Calculated properties

[r²SCAN+U+rVV10] Tl2Ni(H2P2O7)2·2H2O (P-1): mean on site force constant (Tl) = 30 N/m, mean on site force constant (Ni) = 216 N/m, mean on site force constant (H) = 214 N/m, mean on site force constant (P) = 1028 N/m, mean on site force constant (O) = 411 N/m
[r²SCAN and HSE06] BaVS3 (barium vanadium sulfide) (Cc): elastic constant (C11) = 58.0 GPa, elastic constant (C12) = 28.7 GPa, elastic constant (C13) = 15.6 GPa, elastic constant (C22) = 55.8 GPa, elastic constant (C23) = 20.8 GPa, elastic constant (C33) = 97.4 GPa
[DFT (r2SCAN)] 6H-perovskite Ba3ZrIr2O9, temperature: 600 K: lattice thermal conductivity (a) = 2.3 W/(m K), lattice thermal conductivity (b) = 2.3 W/(m K), lattice thermal conductivity (c) = 2.5 W/(m K)
[r²SCAN+rVV10] NbCl4 (niobium tetrachloride) (C2/m), temperature: 600 K: frequency below which heat is carried (50%) = 52 cm-1, frequency below which heat is carried (90%) = 187 cm-1
[DFT (r2SCAN)] CaLaCu4 (Immm): root mean square Fermi speed = 0.49 ×10⁶ m/s, coupling weighted logarithmic mean phonon energy = 9.6 meV, coupling weighted root mean square phonon energy = 12 meV, lambda times mean square phonon energy = 68 meV², phonon energy below which half of lambda lies = 9.9 meV, highest phonon energy = 26 meV
[DFT (r2SCAN)] Na2CdSnS4 (I-4): refractive indices for light polarised (across c) = 2.060, refractive indices for light polarised (along c) = 2.057
[HSE06 with spin–orbit coupling] LaNb7O19 (P321), electrons: Seebeck coefficient at 600 K (doping 1e+18 per cm³) = -683 μV/K, Seebeck coefficient at 600 K (doping 1e+19 per cm³) = -484 μV/K, Seebeck coefficient at 600 K (doping 1e+20 per cm³) = -285 μV/K, Seebeck coefficient at 600 K (doping 1e+21 per cm³) = -78 μV/K
[HSE06 with spin–orbit coupling] MgPdF6 (P-31c), electrons in the conduction band: Seebeck coefficient at 900 K (doping 1e+18 per cm³) = -866 μV/K, Seebeck coefficient at 900 K (doping 1e+19 per cm³) = -668 μV/K, Seebeck coefficient at 900 K (doping 1e+20 per cm³) = -469 μV/K, Seebeck coefficient at 900 K (doping 1e+21 per cm³) = -272 μV/K